Computed values

Q: What does PBE+SOC give for CuSe$_2$Zn in No. 160 (remark: doubtful: it includes the strain energy of another functional's geometry)?
A: The ΔE$_f$ is -0.3 eV/atom.

Task: estimate the DFT (r2SCAN) result for C$_3$GeSi$_4$ in No. 156 (remark: doubtful: it includes the strain energy of another functional's geometry).
Answer: ΔE$_f$ 0.1 eV/atom